HSE06 predicts that Sr₂Y₂Au₂SeS₅ (Pm, No. 6) has a SrYAuSe₃–SrYAuS₃ mixing energy (P21/m endmembers as reference) of 17.40 meV/atom.